First-principles data

With AMSET (r²SCAN's bands fitted to HSE06's, without spin-orbit coupling), we obtain for FeOCl-type TiNBr (temperature: 300, bands: hse06, carriers: electrons, doping: 19) a Seebeck coefficient with 10¹⁹ electrons per cm³ at 300 K by AMSET of -257 μV/K, a peak power factor with electrons at 300 K by AMSET of 12.5 μW/(cm K²), a peak power factor with electrons at 300 K by AMSET along the best axis of 22.0 μW/(cm K²), a ratio of the best axis's peak power factor with electrons at 300 K by AMSET to the worst axis's at that doping of 1000 and a peak figure of merit with electrons at 300 K for an assumed lattice of 0.35.
With AMSET without the carriers' screening of phonons (r²SCAN's bands fitted to HSE06's, with spin-orbit coupling), we obtain for CsKSn₂Sb₂ in P3m1 (temperature: 300, bands: hse06, carriers: electrons, doping: 19) a Seebeck coefficient with 10¹⁹ electrons per cm³ at 300 K by AMSET of -111 μV/K, a peak power factor with electrons at 300 K by AMSET of 17.1 μW/(cm K²), a peak power factor with electrons at 300 K by AMSET along the best axis of 21.9 μW/(cm K²), a ratio of the best axis's peak power factor with electrons at 300 K by AMSET to the worst axis's at that doping of 2.5 and a peak figure of merit with electrons at 300 K for an assumed lattice of 0.22.
Calculations on Ba₂SiAs₄ in I4̄2d (temperature: 300, bands: hse06, carriers: electrons, doping: 19) with AMSET without the carriers' screening of phonons (r²SCAN's bands fitted to HSE06's, with spin-orbit coupling) yield a Seebeck coefficient with 10¹⁹ electrons per cm³ at 300 K by AMSET of -345 μV/K, a peak power factor with electrons at 300 K by AMSET of 12.7 μW/(cm K²), a peak power factor with electrons at 300 K by AMSET along the best axis of 16.9 μW/(cm K²), a ratio of the best axis's peak power factor with electrons at 300 K by AMSET to the worst axis's at that doping of 1.5 and a peak figure of merit with electrons at 300 K for an assumed lattice of 0.27.
Calculations on HgTe₄ in P3₁21 (temperature: 300, bands: hse06, carriers: electrons, doping: 19) with AMSET without the carriers' screening of phonons (r²SCAN's bands fitted to HSE06's, with spin-orbit coupling) yield a Seebeck coefficient with 10¹⁹ electrons per cm³ at 300 K by AMSET of -245 μV/K, a peak power factor with electrons at 300 K by AMSET of 19.9 μW/(cm K²), a peak power factor with electrons at 300 K by AMSET along the best axis of 32.7 μW/(cm K²), a ratio of the best axis's peak power factor with electrons at 300 K by AMSET to the worst axis's at that doping of 2.1 and a peak figure of merit with electrons at 300 K for an assumed lattice of 0.25.